compound, space group, case, theory, remark, result
Ba6ScAl3O12, Amm2, -, HSE, -, calculated band gap 2.86 eV
Zr4Co7Ge3Si3, R3m, "neutral Zr vacancy (13-fold site), 34-atom cell", HSE, "doubtful: the average over energy may be far from the value at the Fermi level itself, and can even change the other way", electronic DOS in a window of about ±0.4 eV centered on the Fermi energy 0.285 states/eV per atom
Ra₂Sn, Fm-3m, "neutral Vac_Ra, 24 atoms per supercell", GGA-PBEsol, -, electronic DOS in a window of about ±0.4 eV centered on the Fermi energy 0.800 states/eV per atom
Zr2VTe6, C2/m, "sheet, 1 layer", r²SCAN+rVV10, -, electronic DOS in a window of about ±0.2 eV centered on the Fermi energy 0.347 states/eV per atom; spin polarization around the Fermi energy 54.13 %; max. atomic spin moment ms 1.918 Bohr magnetons
TiAl2, Pmmn, "(100) surface, 7.7 Å film", GGA-PBEsol, -, γ_surf 1.60 J/m^2
BaMnP₂S₈, P-3, -, N12, doubtful: it includes the strain energy of another functional's geometry, formation energy from the elements -0.53 eV atom⁻¹
Ga₈Ru₃Y₃, C2/m, -, mTASK, -, electronic DOS in a window of about ±0.4 eV centered on the Fermi energy 0.441 states/eV per atom
B2 RuTi, -, "Y_Ti, 1 out of 16", r²SCAN, -, electronic DOS in a window of about ±0.4 eV centered on the Fermi energy 0.254 states/eV per atom
Al₂LaY, I4/mmm, -, r²SCAN, -, electronic DOS in a window of about ±0.4 eV centered on the Fermi energy 0.391 states/eV per atom
Mo₅Ta₂Ti, I4/mmm, -, GGA-PBEsol, -, volume per atom 15.8 Å^3/atom
U2Co2In, P4/mbm, "La substituting for U, 1 in 12", r²SCAN, -, unit-cell parameter a 7.396 Å; cell length c 3.302 Å; ⟨d⟩ from the doped site to its 6 NNs 2.994 Å; relative change in volume per atom 1.849 %
Cu₆PtZn, P4/mmm, "neutral Vac_Pt, 32 atoms per supercell", r²SCAN, -, average outward displacement of the defect's nearest neighbors -0.054 Å; largest host-atom relaxation distance 0.056 Å
Au₂HgY₂Zn₂, C2/m, -, PET-MAD-S 1.6 (machine-learned potential), -, volume per atom 20.5 Å^3/atom
AlCr₄Te₈, F-43m, -, HSE, -, magnetic moment per atom 0.86 Bohr magnetons per atom
CuHfPd(100) surface, I4mm, 8.4 Å thick film, r²SCAN, -, electronic DOS in a window of about ±0.2 eV centered on the Fermi energy 0.683 states/eV per atom
LaAg5F8, I-4m2, "Cd substituting for Ag (site 2 of 2), 1 in 10", r²SCAN, -, unit-cell parameter a 7.598 Å; cell length c 7.462 Å; ⟨d⟩ from the doped site to its 4 NNs 2.233 Å; relative change in volume per atom 0.728 %